copper tungstate in P-1 by r2SCAN+U (remark: the magnetic order is undecided) → net moment 0.17 μB/atom
CaAlO(BO3) in Ccc2 by HSEsol → net moment 0.00 μB/atom
barium cerate in Pnma by r²SCAN → net moment 0.00 μB/atom
Cu8ZnCoTa6O24 in R-3 by r2SCAN+U → net moment 0.00 μB/atom
UNpTi in P-6m2 by r²SCAN → net moment 0.00 μB/atom
InTaOF4 in P4/mmm by HSE → net moment 0.00 μB/atom
RuAl3 in Pm-3m by r²SCAN → net moment 0.00 μB/atom
LiGaTi2O6 in C2/m by GGA-PBEsol → net moment 0.00 μB/atom
Cd2ZnO3 in Imm2 by r²SCAN → net moment 0.00 μB/atom
Zr6Os2Ir in I4/mmm by r²SCAN → net moment 0.00 μB/atom
Pb2YAgTe4 in Cmmm by r2SCAN+rVV10 → net moment 0.00 μB/atom
CaPd2In in Fm-3m by GGA-PBEsol → net moment 0.00 μB/atom
RbSc2F7 in Cmmm by r²SCAN → net moment 0.00 μB/atom
vanadium pentoxide in Pnma by r2SCAN+D4 → net moment 0.00 μB/atom
MgZn4Be3Te8 in P-4 by HSEsol → net moment 0.00 μB/atom
radon difluoride in P63/mmc by HSE06+D3 → net moment 0.00 μB/atom
LiLaAlSbO6 in P312 by r²SCAN → net moment 0.00 μB/atom
ZnSi6P2 in I41/amd by r²SCAN → net moment 0.00 μB/atom
magnesium bismuthide in I-42d by r²SCAN → net moment 0.00 μB/atom
Rb6Sn2O7 in P21 by r²SCAN → net moment 0.00 μB/atom
La2Ge3Te5Se3S2 in Pmn21 by vdW-DF3-opt2 → net moment 0.00 μB/atom
Y3ScO6 in Ia-3 by HSE → net moment 0.00 μB/atom
KBaAs in F-43m by r2SCAN+rVV10 → net moment 0.00 μB/atom
Fe2Al3Te2 in P2/m by r²SCAN → net moment 0.00 μB/atom
PbTe2 in Pa-3 by r²SCAN → net moment 0.00 μB/atom
YCu2O4 in C2/c by r2SCAN+U → net moment 0.00 μB/atom
TlBi in P4/mmm by r2SCAN+rVV10 → net moment 0.00 μB/atom
As3N in R-3m by r2SCAN+rVV10 → net moment 0.00 μB/atom
CaPd3O6 in Cmmm by r²SCAN → net moment 0.00 μB/atom
La2Cu2O5 in Pna21 by r2SCAN+U (remark: the magnetic order is undecided) → net moment 0.22 μB/atom
Na9Cr5O10 in P-3m1 by r²SCAN → net moment 0.00 μB/atom
Hf2Ni2GaSb in I-42d by r²SCAN → net moment 0.00 μB/atom